| formula | symmetry | method | result |
|---|---|---|---|
| Yb2SI2 | No. 166 | r2SCAN+rVV10 | electron effective mass m* 0.54 mₑ |
| NpSrTl2F8 | No. 47 | r2SCAN meta-GGA | m(Np) 2.61 μ_B |
| AlGa4Ag3Ba2 | No. 115 | r2SCAN meta-GGA | mean Bader basin volume V_Bader of Ba 26.5 Å3; mean Bader basin volume V_Bader of Ag 24.3 Å3; mean Bader basin volume V_Bader of Ga 22.4 Å3; mean Bader basin volume V_Bader of Al 16.6 Å3 |
| Al6Mn6Hf | No. 44 | r2SCAN meta-GGA | largest sphere-integrated spin magnetic moment 2.96 μ_B; energy of the lowest competing magnetic order relative to the lowest altermagnetic order -56 meV per magnetic atom |